Calculated properties

compound & symmetry & case & method & remark & net magnetization [μ_B/atom] & experiment \\
\hline
CrSeTe & P3m1 & - & vdW-DF-cx & - & 0.79 & - \\
CoPt(001) surface & C2/m & 17.7 Å thick & DFT-PBEsol & - & 1.13 & - \\
Sr2CuO4 & - & (001) film, about 12 Å thick (on the ordered crystal's own axes), with Ca for the outermost Sr & DFT (LDA) & - & 0.00 & - \\
EuS & Fm$\bar{3}$m & - & DFT-PBE & - & 3.50 & saturation moment per atom = 3.45 μB \\
NaCoOTe & R3m & (11-20) surface, 9.8 Å film & DFT (r2SCAN) & doubtful: the cells may differ in a second way, such as a distortion that only some of them made, so their differences needn't come from the stated change & 0.50 & - \\
MnAu$_{2}$(001) surface & I4/mmm & 4.3 Å thick & DFT (LDA) & - & 1.44 & - \\
CoFe(001) surface & Cmme & 7.9 Å thick & WC & - & 2.23 & - \\
CrB(001) surface & Cmcm & 4.3 Å thick & DFT-PBEsol & - & 0.30 & - \\
beta-FeB(001) surface & - & 4.0 Å thick & DFT-PBEsol & - & 0.99 & - \\
L12 FeNi3 & Pm-3m & - & DFT-PBE & - & 1.18 & saturation moment per atom = 1.2 μB (Cu3Au type, 0 K, ordered state) \\
VSnS$_{4}$ & - & free-standing 2D crystal & DFT-PBE & - & 0.12 & - \\
Ce$_{2}$BiO$_{2}$(101) surface & I4/mmm & 3.8 Å thick & DFT-PBEsol & - & 0.22 & - \\
VSe$_{2}$ & P$\bar{3}$m1 & free-standing 2D crystal, 1L & DFT (LDA) & - & 0.00 & - \\
TiVS$_{4}$ & P2/m & free-standing 2D crystal, 2L & DFT (LDA) & - & 0.00 & - \\
VTaSe$_{4}$(100) surface & Cmmm & 8.7 Å thick & DFT-PBEsol & - & 0.29 & - \\
Ti$_{2}$HgSn & - & (110)-oriented slab, thickness ≈ 7 Å, indexed as {101} in the underlying tetragonal cell, Zn substituted for the outermost Hg & revPBE & - & 0.30 & - \\
HfFeGe(10$\bar{1}$0) surface & P$\bar{6}$2m & 11.2 Å thick & DFT-PBEsol & doubtful & 0.23 & - \\
NiAs-type CrSb(11$\bar{2}$0) surface & - & 4.0 Å thick & DFT-PBEsol & - & 1.50 & - \\
Ca$_{2}$Ti$_{2}$MnO$_{8}$(110) surface & C2/m & 5.2 Å thick & DFT (r2SCAN) & - & 0.23 & - \\
stranskiite (CuZn$_{2}$As$_{2}$O$_{8}$) & - & (001) facet, 18.8 Å thick & PBEsol+U & - & 0.08 & - \\
BaNbMnAs$_{2}$(100) surface & I$\bar{4}$m2 & 6.0 Å thick & DFT-PBEsol & doubtful & 0.34 & - \\
TiGaO$_{3}$ & R3c & - & DFT-PBEsol & - & 0.20 & - \\
TaMnGe$_{4}$(100) surface & C2/m & 12.2 Å thick & DFT (LDA) & - & 0.20 & - \\
VSnSe$_{4}$ & C2/m & free-standing 2D crystal, 1L & DFT (r2SCAN) & - & 0.18 & - \\
bcc Fe & Im-3m & (001) surface, 5.7 Å film & RPBE & - & 2.79 & - \\
ZrCrN$_{2}$ & P$\bar{6}$m2 & - & DFT-PBE & - & 0.44 & - \\
C2 Mn1 O6 & P2$_1$/c, No. 14 & sheet, 1 ML & PBE+D3(BJ) & - & 0.33 & - \\
dhcp Co(0001) surface & - & 6.1 Å thick & DFT-PBE & - & 1.66 & - \\
LiMnAs & P4/nmm & (100) surface, 7.6 Å film & DFT-PBEsol & not the ground state & 0.76 & - \\
CeB$_{6}$(111) surface & Pm$\bar{3}$m & 7.1 Å thick & DFT (LDA) & - & 0.05 & - \\
CoCu$_{2}$ & Fm$\bar{3}$m & - & DFT-PBEsol & - & 0.58 & - \\
VS$_{2}$ & P6$_{3}$/mmc & free-standing 2D crystal, 1L & DFT (LDA) & - & 0.00 & - \\